Simulation summary

Pb substituting for Ge at the I3-type (T2) stacking fault on the (0001) plane of germanium (P6$_3$/mmc) (charge 0) was studied in r2SCAN (VASP), where its ΔV$_{rel}$ at a site remote from the fault plane equals 14.7 Å^3.

Within HSE06 on r2SCAN geometries, an O atom (bonded to 1 In and 3 Zn; 2.75 Å from the defect) at an O vacancy holding two H (charge 0; as two H on metals; the missing O was bonded to 4 Zn; nearest metals Zn at 1.9 Å, Zn at 2.0 Å, Zn at 2.1 Å, Zn at 2.1 Å and Zn at 3.7 Å) in amorphous InGaZnO_x (In/Ga/Zn molar ratio 1/1/4) (remark: such values missed their lab check; a learned potential made the glass; includes a lasting rearrangement of the glass) is found to have a ¹⁷O QCC (C_Q) of 2.33 MHz.

Within DFT-r2SCAN, a Zn atom (bonded to 3 O; to 4 O without the defect; 2.62 Å from the defect) at an O vacancy (charge +2; the missing O was bonded to 4 Zn; nearest metals Zn at 2.1 Å, Zn at 2.5 Å, Zn at 2.6 Å, Zn at 2.7 Å and Zn at 3.7 Å) in amorphous ternary oxide containing indium and zinc in a mole ratio of 1 to 5 (remark: not checked against measurements; a learned potential made the glass; includes a lasting rearrangement of the glass; without the cell's charged background, about 0.2 eV higher per unit of positive charge; with the core hole its sign may differ) is found to have an initial-state Zn 1s binding energy relative to the average for zinc in the defect-free film of 1.03 eV and a defect-induced initial-state shift in the Zn 1s binding energy of the same atom of 0.75 eV.

Within DFT-r2SCAN, an O atom (bonded to 1 In and 3 Zn; 3.06 Å from the defect) at interstitial H (charge -1; as a hydroxyl; nearest metals Zn at 2.5 Å, Zn at 2.6 Å, Zn at 2.7 Å, Ga at 2.8 Å and Ga at 2.8 Å) in amorphous InGaZnO_x (In/Ga/Zn molar ratio 1/3/6) (remark: not checked against measurements; a learned potential made the glass; metals trap two of the electrons, and in HSE06 such forms are almost never as stable as charge +1; without the cell's charged background, about 0.2 eV higher per unit of positive charge; with the core hole its sign may differ) is found to have an initial-state O 1s binding energy relative to the average for oxygen in the defect-free film of -0.07 eV and a defect-induced initial-state shift in the O 1s binding energy of the same atom of 0.10 eV.

Within rev-vdW-DF2//r2SCAN+rVV10, H2 adsorbed on a full inhibitor layer of methanesulfonic acid (bound by MeSO3H → CH3SO3* + ½ H2; 5.7 per nm²) on clean (0001) facet of Ru (1.57 nm² cell) (remark: r2SCAN+rVV10 missed its lab check on layers' densities and losses; the reference surface relaxed to a lower form) is found to have a molecular adsorption energy (negative if bound) of -0.61 eV.

the gas-phase dissociative ionization e⁻ + BH2(NMe3) → BH(NMe3) + H⁺ + 2 e⁻ was studied in CCSD(T)//ωB97X-D3(BJ) (remark: not checked against measurements; a ground state's spin is unsure), where its 0 K thermochemical threshold energy equals 17.66 eV.

The reaction N-H* + SiCl4 → N-SiCl3* + HCl (first ligand exchange) on (101)-oriented alpha-cristobalite SiO$_2$ with a surface concentration of 4.9 NH$_2$/nm2 (1.63 nm² cell) was studied in HSE06-D3(BJ)//r2SCAN+rVV10 with a ωB97M-V cluster correction (remark: r2SCAN+rVV10 missed its lab check on barriers; the surface is metastable, as it has a lower form), where its activation energy E$_a$ measured from the adsorbed state equals 0.28 eV, its transition state energy E$_{TS}$ referenced to the non-interacting reactants equals -0.20 eV, its reverse barrier from the adsorbed products equals 0.21 eV and its overall kinetic barrier (largest E$_{later}$ − E$_{earlier}$ over all pairs of states, counting desorption) equals 0.31 eV.

the oxygen–cadmium neutral-atom pair in isolation (lowest electronic state found, the interaction energy over the bare nuclei's repulsion) was studied in scalar-relativistic r2SCAN (remark: not checked against measurements), where its screening function at r = 0.5 Å equals 0.0705, its screening function at r = 0.6 Å equals 0.0464, its screening function at r = 0.7 Å equals 0.0310, its screening function at r = 0.8 Å equals 0.0211, its screening function at r = 0.9 Å equals 0.0145 and its screening function at r = 1 Å equals 0.00989.

Within RPBE on r2SCAN+rVV10 geometries, ferroelectric orthorhombic (Pca2_1) Hf$_{0.5}$Zr$_{0.5}$O$_2$(001) sandwiched between NbN(110) electrodes under short-circuit conditions (8 cation planes thick, ordered alloy, rock-salt NbN strained to fit the film, abrupt single-domain model, polarization counted from cubic fluorite) (remark: not checked against measurements) is found to have a normal component of the electric field within the film (negative if directed against the polarisation) of -7.0 MV/cm.

TiF4 adsorbed on bare anatase TiO2(101) (coverage 0.86 per nm², intact) was studied in ωB97M-V//r2SCAN+rVV10 (remark: not checked against measurements), where its E$_{slab}$+ads − E$_{slab}$ − E$_{ads}$,free equals -1.47 eV.

Within DFT-r2SCAN, migration of the N$_\text{O}$–V$_\text{O}$ pair in wurtzite zinc oxide (path: the lowest for long-range travel within one plane, charge +1) (remark: a rival form or path lies close; not checked against measurements) is found to have a migration energy E$_m$ at ΔV/V$_0$ = -1.5% (hydrostatic) of 1.522 eV, a migration energy E$_m$ at ΔV/V$_0$ = +1.5% (hydrostatic) of 1.512 eV, a diffusion barrier at -2% equibiaxial strain in the (001) plane of 1.510 eV, a diffusion barrier at +2% equibiaxial strain in the (001) plane of 1.482 eV, an activation energy for migration in the most favorable orientation, uniaxially stressed along [100] to -1% strain of 1.523 eV and an activation energy for migration in the most favorable orientation, uniaxially stressed along [100] to +1% strain of 1.518 eV.

An O atom (bonded to 2 Al at 1.82 to 1.90 Å and 2 Ga at 2.15 to 2.22 Å; 1.2 Å into the amorphous Al2O3 from the interface) in a stack of amorphous Al2O3 on β-Ga2O3(-201) was studied in r2SCAN ΔSCF on HSE06 geometries (remark: atoms' shifts narrowly missed their lab check; one small model of the interface; the glass has partly ordered; includes this model's interface dipole), where its O 1s core-level shift relative to the mean binding energy inside the β-Ga$_2$O$_3$ equals 0.31 eV.